Calculated properties

Within GGA-PBEsol, TiAuIn₂ [P4/mmm] is found to have a c13 of 87.54 GPa, a c33 of 164.5 GPa, a c44 of 54.14 GPa, a VRH Poisson's ratio of 0.318, a longitudinal wave speed cL in a polycrystal of 4.073 km s⁻¹ and a vt (polycrystal) of 2.104 km s⁻¹.